amorphous InGaZnO4 cooled from the melt at 3 K/ps, Zn atom (bonded to 4 O; 3.99 Å from the defect) at an O vacancy (charge +2; the missing O was bonded to 2 In and 2 Ga; nearest metals Ga at 2.0 Å, Ga at 2.3 Å, In at 2.5 Å, In at 2.5 Å and Ga at 3.0 Å)
functional: r2SCAN meta-GGA
remark: such values missed their lab check; a learned potential made the glass
C_Q(⁶⁷Zn): -15.0 MHz
asymmetry parameter of the nuclear quadrupole interaction: 0.27